Computed values

M06-HF gives Sc$_{2}$SbAsO$_{8}$ (P-1, triclinic) a theoretical energy gap of 11.70 eV. r²SCAN predicts that a neutral O interstitial in MgAu6In (P-6m2) (24-atom cell, from the pure elements) (remark: doubtful) has a formation energy of -0.59 eV. r²SCAN predicts that a neutral Zr vacancy in ZrNb$_{3}$C$_{3}$ (R3m, rhombohedral) (28-site supercell) has an average nearest-neighbor outward relaxation at the defect site of 0.012 Å and a maximum displacement of a host atom from its unrelaxed position of 0.125 Å. MACE-MPA-0 (machine-learned potential) predicts that substitutional Se on the S site in Sc$_{2}$InS$_{4}$ (I4$_{1}$/amd, tetragonal) (1 of 16 replaced) has a substitutional energy of 0.31 eV. PET-OMat-S (machine-learned potential) predicts that a neutral La vacancy in LaYP$_{2}$ (P4/mmm, tetragonal) (relative to the pure elements, supercell of 32 atoms) has a formation energy of 6.61 eV. OFR2 gives LaRhSi$_{2}$ (P2$_{1}$/m, monoclinic) a theoretical energy gap of 0.00 eV. Measurements on LaRhSi2 (oC16 (CeNiSi2 type), Cmcm) find a band gap of 0 eV (a metal, no gap). PBEsol+DMFT predicts that Ti$_{5}$NbC$_{2}$As$_{2}$ (Amm2, orthorhombic) has a largest screened d-shell local moment in the paramagnetic phase of 0.078 μ_B, a maximum short-time (τ = 0) d-shell moment of 1.698 μ_B and a quasiparticle mass enhancement 1/Z of 1.136. TM predicts that a neutral Ru-on-Mg antisite in MgTaRuCo (F-43m) (32-atom cell) has a density of electronic states g(E) within roughly 0.4 eV on either side of the Fermi level of 0.434 states/eV per atom, a spin polarization around the Fermi energy of 15.94 %, a total magnetic moment per cell of 2.799 μ_B and a largest single-site spin moment (m$_{max}$) of 0.698 μ_B. rev-vdW-DF2 gives substitutional Bi on the Sn site in ZrSnS$_{2}$Se$_{2}$ (P-1, triclinic) (1 of 4 replaced) (remark: doubtful: it includes the strain energy of another functional's geometry) a substitutional energy of 0.63 eV. PET-OMat-S (machine-learned potential) gives Ta$_{5}$Mo$_{4}$ (I4/mmm, tetragonal) a bulk modulus of 218 GPa. MACE-MPA-0 (machine-learned potential) predicts that Zr$_{3}$FeCo$_{2}$Ga$_{3}$ (P-62m, hexagonal) has an E$_{form}$ of -0.51 eV per atom. PET-MAD-S 1.6 (machine-learned potential) predicts that PdAuSn$_{6}$Sb$_{2}$ (C2, monoclinic) has a frequency of the lowest Γ-point optical mode (negative values denote imaginary frequencies) of 19.88 cm^-1. r²SCAN predicts that the (100) surface of Ti2Pd2In (P4/mbm) (11.0 Å film) has a density of electronic states g(E) within roughly 0.2 eV on either side of the Fermi level of 1.026 states/eV per atom. vdW-DF-C09 predicts that the (001) surface of ZrNiSi (I4/mmm) (12.9 Å film) has an E$_{vac}$ − E$_{F}$ of 2.50 eV. PET-MAD-S 1.6 (machine-learned potential) gives a (1 1 0)-oriented surface of TaWMo$_{2}$ (P4/mmm, tetragonal) (9.0-Å-thick slab) a surface formation energy of 3.11 J/m². HISS predicts that the (100) surface of CaMnRuSi2 (I-4m2) (6.0 Å film) has a density of electronic states g(E) within roughly 0.2 eV on either side of the Fermi level of 0.307 states/eV per atom and a largest single-site spin moment (m$_{max}$) of 4.151 μ_B. r²SCAN predicts that substitutional Fe on the Ir site (next to 8 Ir and 4 Rh) in VIr$_{6}$Rh (P4/mmm, tetragonal) (1 of 24 replaced) has a unit cell dimension a of 3.821 Å, a lattice parameter c of 7.623 Å, a mean distance between the dopant and its 12 nearest neighbours of 2.709 Å and a relative change in volume per atom of -0.273 %. EAM (force field) gives Au$_{4}$Ag$_{3}$ (Immm, orthorhombic) a frequency of the lowest Γ-point optical mode (negative values denote imaginary frequencies) of 34.30 cm^-1. r²SCAN gives substitutional Pb on the Al site in Hf$_{3}$AlN (Cmcm, orthorhombic) (1 of 6 replaced) a substitutional energy of 0.97 eV. HSE06 gives substitutional P on the Ru site in C54 RuAl$_{2}$ (1 of 8 replaced) a substitutional energy of 5.03 eV. r²SCAN gives ScTiIr (Pnma, orthorhombic) a theoretical energy gap of 0.00 eV. PET-OMat-S (machine-learned potential) predicts that a neutral H interstitial in Ba6GaSb2 (P31m) (27-atom cell, from the pure elements) has a formation energy of -0.56 eV. PBEsol+DMFT gives substitutional Sn on the In site (next to 4 In and 8 Ti) in Ti$_{5}$In$_{3}$ (Cmmm, orthorhombic) (1 of 12 replaced) a largest screened d-shell local moment in the paramagnetic phase of 0.522 μ_B and a maximum short-time (τ = 0) d-shell moment of 1.719 μ_B. r²SCAN predicts that a neutral Si vacancy in YAuSi (P-6m2, hexagonal) (relative to the pure elements, supercell of 36 atoms) has a formation energy of 1.95 eV.